DFT results

We ran rev-vdW-DF2 on SiMe3Cl adsorbed on TiN(111), with a full layer of F in the places of the next N (coverage 1.08 per nm², reacted: split into SiC3H9F (with F from the surface, unbound) and Cl (on Ti), 1 Si-Cl bond opened) (remark: not checked against measurements; an idealized termination; other products may be lower) and found that its reactive adsorption energy from the gas (negative if exothermic) is -0.79 eV.
We ran rev-vdW-DF2 on the reaction Rh(MeCp)(chd)* → Rh(cyclo[C(CH2)CHCHCHCH])(chd)* + H* on Rh(111) precovered with 10.2 H per nm² (1.57 nm² cell, chd: 1,3-cyclohexadiene) and found that its C-H distance in the transition state (breaking bond) is 1.44 Å, its magnitude of the transition state's imaginary frequency (rigid slab) is 863 cm-1, its net Bader charge on the adsorbate in the transition state is 0.20 e and its zero-point correction to the forward barrier is -0.15 eV.
We ran B3LYP-D4/C-PCM on the third transition state in the aqueous cleavage of the Si-N bond of Si(NHSiH3)(NH2)2-NH2 (a cluster model of silicon nitride) by HF with HCl (3 further explicit waters, etchant at 1 mol/L, its parts already together, associative path; at this point: 2 H transfers) and found that its Si-N distance (bond to the leaving group) is 1.987 Å and its magnitude of the imaginary frequency is 929 cm-1.
When the reaction Ni(CO)4 → Ni(CO)3* + CO (neutral ligand's displacement) on hydroxyl-terminated α-Al2O3(0001), 15.3 bridging OH per nm² (surface supercell of 1.37 nm²) is calculated with r2SCAN+rVV10, the zero-point correction to the activation barrier (from the adsorbed state) is -0.07 eV, the zero-point correction to the transition-state energy (relative to the separated reactants) is -0.06 eV, the zero-point correction to the adsorption energy before reaction is 0.02 eV and the zero-point correction to the reaction energy (from the separated reactants to the separated products) is -0.07 eV.
We ran r2SCAN on O_i near the o-Hf0.5Zr0.5O2(100)/a-Al2O3 interface (0.6 Å into the orthorhombic Hf0.5Zr0.5O2 from interface 1, bonded to 1 Hf + 1 O + 1 Zr at charge 0, bonded to 2 Al + 1 Hf + 1 Zr at charge -2) (remark: one site in one model; shallow levels aren't counted; the defect moves or rebonds away from this site; its depth differs with its charge) and found that its stable charge with the Fermi level at the VBM of orthorhombic Hf0.5Zr0.5O2 is 0.00 e and its stable charge with the Fermi level at the CBM of orthorhombic Hf0.5Zr0.5O2 is -2 e.
We ran DD-RSH-CAM on lanthanum incorporated on the dysprosium sublattice (LaDy) in dysprosium(III) oxide (Dy2O3) in #206 (at the 8a Wyckoff position with 6 O nearest neighbours, average distance 2.28 Å) (remark: this charge state isn't settled) and found that its displacement of the La atom from the lattice site (charge +2) is 0.08 Å.
We ran HSE06 on the magnesium interstitial (Mg_i) in stibnite antimony(III) sulfide (remark: a further charge may be stable; a lower state may be missing; this method missed its lab check) and found that its highest stable charge is 2 e and its lowest stable charge is 0.00 e.
When carbon incorporated on the oxygen sublattice (CO) in m-zirconium oxide (O site with Zr coordination number 3 and average bond distance 2.09 Å, supercell moment 0 μB for charge +6, 1 μB for charge +5) is calculated with HSE06 (remark: it has rearranged away from the named sites; one charge is never the lowest (negative U); an unsure charge correction; the host also self-traps holes; such barriers missed their lab check, and real ones can be far lower), the classical capture barrier from the configuration-coordinate curves (hole capture at charge +5) is 0.12 eV and the Marcus capture barrier (hole capture at charge +5) is 0.23 eV.
When the surface reaction CH3CH2OH_ads → CH3CH2O_ads + H_ads on Ir(111) with 2.9 × 10¹⁴ cm⁻² of preadsorbed CH2CHCH2 (A = 1.03 nm²) is calculated with r2SCAN+rVV10//rev-vdW-DF2 (remark: the same calculation in rev-vdW-DF2 missed its lab check on clean surfaces' barriers; the layer rearranges into a higher form than its reference, and a lower one may exist), the reverse activation barrier from the separately adsorbed products is 0.76 eV.
When the reactant adduct in the vapor-phase protolysis step AlH(CH3)2 + CH3SH → AlH(CH3S)(CH3) + CH4 (multiplicity: singlet) is calculated with r2SCAN-D4//ωB97X-D3(BJ) (remark: not checked against measurements), the enthalpy at 298 K relative to the separated reactants is -65.3 kJ/mol.
We ran HSE06 on r2SCAN geometries on interstitial Ni at the threading edge (a-type) dislocation in carborundum (SiC) in #186 (polytype 4H, 1/3⟨11-20⟩(1-100) slip system, ξ = [0001], minimum-energy core among those found, linear defect density of 1 per 10.1 Å) (remark: not checked against measurements) and found that its most stable charge state (at the core, Fermi level at mid-gap) is 0.00 e, its most stable charge state (in the bulk, Fermi level at mid-gap) is 0.00 e, its transition level above the bulk valence band (0/-1, at the core) is 1.62 eV, its transition level above the bulk valence band (+2/+1, in the bulk) is 0.40 eV and its transition level above the bulk valence band (+1/0, in the bulk) is 0.70 eV.
When a wurtzite Al0.67Sc0.33N(0001) film sandwiched between two Mo(110) electrodes under short-circuit boundary conditions (8 cation planes thick, ordered alloy with zigzag chains of the rarer cation, bcc Mo strained to fit the film, abrupt single-domain model, with Ru in place of the metal of the electrode's first plane at its top interface, polarized toward the top interface, at the interface that the polarization points toward) is calculated with r2SCAN+rVV10 (remark: not checked against measurements; an electrode reconstructed), the distance from the film's outermost cations to the electrode's first plane is 2.31 Å, the buckling of the electrode's first plane is 0.44 Å, the Bader charge of the nearer half of the electrode is -4.37 e/nm², the mean Bader charge of the film's outermost N is -2.18 e and the greatest height of the film's N beyond its outermost cations is -0.43 Å.